Calculated properties

Ba2CaAl2P4 in C2/m, La(Ba) | hybrid DFT (HSE06) | transition level above valence band (+1/0): 1.00 eV | transition level below conduction band (+1/0): 0.02 eV
alpha-Al4SiC4, Si(Al), site 2a at 0 0 0 | r²SCAN with HSE06 band edges (remark: further charges may be stable) | transition level above valence band (+1/0): 1.91 eV | transition level below conduction band (+1/0): 0.02 eV
In2Te5(I) in Cc, Te vacancy, site 4a at 0.49 0.27 0.74 | r²SCAN+rVV10 with HSE06 band edges (remark: further charges may be stable) | emission width at 300 K (hole capture at charge -1): 0.31 eV
(001)-oriented AgVTeO5 surface in P21/c, a half layer of O termination above Te, Ag, O, O, O, V, a half layer of O and 2 O | DFT (r2SCAN) | outer atoms move out from slab middle (O): -0.27 Å